## Ir(111) surface with a 1/4 ML (2×2) oxygen overlayer in fcc hollow sites, surface Ir atom (bonded to 9 Ir, and to O of the adsorbate; 1.2 Å below the adsorbate-free surface's top heavy atom; one of 2 alike) beside intact adsorbed RuO4, surface concentration Γ = 0.98 nm⁻²
r2SCAN ΔSCF on r2SCAN+rVV10 geometries results
remark: its lab check passed, but had no case like this; a bond of the surface opens
Ir 4f7/2 BE (vs. E_F, one-point calibration to experiment): 60.78 eV
ΔBE(Ir 4f7/2) vs. the substrate peak: -0.03 eV
initial-state component of the Ir 4f7/2 binding energy shift with respect to the substrate line: -0.08 eV
Ir 4f7/2 XPS shift due to final-state effects, measured from the substrate's own peak: 0.05 eV